First-principles data

Crystal & System & Functional & Binding energy (positive if they attract) (Fermi level at the valence band's top) [eV] \\
\hline
diamond (C) & S–C defect pair (S$_\text{C}$–C$_\text{i}$) & HSE06 hybrid DFT & -0.07 \\